First-principles data

Formula & Space group & Method & Bulk over shear modulus & Longitudinal sound speed [km/s] & Transverse sound speed [km/s] & Mean sound speed [km/s] & Debye temperature [K] & Minimum lattice thermal conductivity [W/(m K)] \\
\hline
V$_4$OF$_{11}$ & P1 & r²SCAN+U & 0.76 & 4.87 & 3.36 & 3.66 & 470 & 1.2 \\